Calculated properties

When HfOSe (P4/nmm) is calculated with DFT-HSE06, the computed band gap is 1.65 eV. We ran DFT-r2SCAN on LiMn₃O₆ (C2/m) and found that its formation energy is -2.09 eV per atom. We ran PET-OMat-S (machine-learned potential) on AuInS₂ (Pna2₁) and found that its bulk modulus is 19 GPa. When TiMo₅Ge₂ (P4̄m2) (12 GPa) is calculated with DFT (LDA), the density of states within about 0.2 eV of the Fermi level is 0.449 states/eV per atom. We ran rVV10 on C₉H₅N (P1̄) (+1.5% biaxial strain parallel to (010)) (remark: doubtful: the cell may not be fully relaxed) and found that its electron effective mass is 2.17 electron masses. We ran DFT-PBEsol on BeMg₄Se₃Te₂ (Imm2) (remark: doubtful) and found that its hole mass (harmonic mean over directions) is 0.751 m_e. We ran rSCAN on ZrSnPtSe6 (P3m1) (+3% biaxial strain in the (0001) plane, other dimensions held) and found that its computed smallest direct gap is 0.956 eV. When C₆H₄BrNO (P2₁) (2 GPa) is calculated with DFT-r2SCAN, the computed band gap is 1.07 eV.